ordered Mg0.5Hg0.5S (I-42d)
functional: r2SCAN meta-GGA
computed minimum vertical band gap in the presence of SOC: 1.68 eV

Fe15Ni (Pm-3m)
functional: r2SCAN meta-GGA
position of the reflectivity dip: 390 nm
reflectivity at the dip: 48 %

Mn4Fe2Ga3 (P-3m1)
functional: r2SCAN meta-GGA
real part of the dielectric function at 633 nm: -1.7
Im(ε) at 633 nm: 16

La4CuNiO8 (C2/m)
functional: r2SCAN+U
nearest-neighbour Cu–O distance: 1.89 Å
nearest-neighbour Ni–O distance: 1.93 Å
nearest-neighbour La–O distance: 2.28 Å

TiNiZn2 (I4/mmm)
functional: r2SCAN meta-GGA
cell volume per atom: 13.4 Å³/atom

TlZnAlF6 (Imma)
functional: r2SCAN meta-GGA
electron occupation of the 3p subshell per aluminum atom: 0.5
occupied Al 3p band centre relative to the VBM: -4.51 eV
electron occupation of the 2p subshell per fluorine atom: 5.7
occupied F 2p band centre relative to the VBM: -3.00 eV

YCoC2 (Cc)
functional: r2SCAN meta-GGA
electron occupation of the 4d subshell per yttrium atom: 1.9
centroid of the occupied Y 4d PDOS (E_F = 0): -3.80 eV
electron occupation of the 3d subshell per cobalt atom: 7.8
centroid of the occupied Co 3d PDOS (E_F = 0): -1.98 eV
electron occupation of the 2p subshell per carbon atom: 3.3
centroid of the occupied C 2p PDOS (E_F = 0): -5.26 eV

BaLaNiO4 (I4mm)
functional: r2SCAN+U
absorptive part of the interband relative permittivity at 3 eV: 1.4
absorptive part of the interband relative permittivity at 5 eV: 1.2

SrP4 (P21/c)
functional: r2SCAN+rVV10
cell volume per atom: 25.1 Å³/atom

paraelectric strontium bismuth tantalate (I4/mmm)
functional: r2SCAN shifted to the HSE06 gap with spin–orbit coupling
refractive index perpendicular to the c axis at 589 nm: 2.38
n_c(589 nm): 2.31
expt.: SrBi2Ta2O9 (Cmc21): refractive index 2.25 (film, at 1064 nm)

Sc3IrZn (Cmcm)
functional: r2SCAN meta-GGA
remark: metallic, and in good metals electrons carry most of the heat
B/G: 1.95
longitudinal speed of sound: 4.82 km/s
transverse wave speed c_T: 2.66 km/s
mean sound velocity v_m: 2.96 km/s
Debye temperature (Θ_D): 329 K
glass limit of κ_lat: 0.79 W m-1 K-1

Sc3IrGa3 (C2/m), 193Ir Mössbauer spectrum
functional: r2SCAN meta-GGA
Ir isomer shift δ (vs. Ir metal): 1.21 mm/s

Ag2GeAsSe4 (P1)
functional: r2SCAN meta-GGA
nearest-neighbour As–Se distance: 2.45 Å
nearest-neighbour Ge–Se distance: 2.49 Å
nearest-neighbour Ag–Se distance: 2.62 Å

C16H12ClN3S (P-1)
functional: r2SCAN+rVV10 shifted to the HSE06 gap
refractive index at 589 nm in a direction 42° from the b axis: 1.60
refractive index at 589 nm in a direction 15° from the a axis: 2.01
n(589 nm) at 31° from c: 2.74

Mg4HfPd5 (P4/mmm)
functional: r2SCAN meta-GGA
D(E_F): 0.45 per eV per atom

Li6NBr3 (Ibca)
functional: r2SCAN meta-GGA
non-SOC r2SCAN band gap: 2.90 eV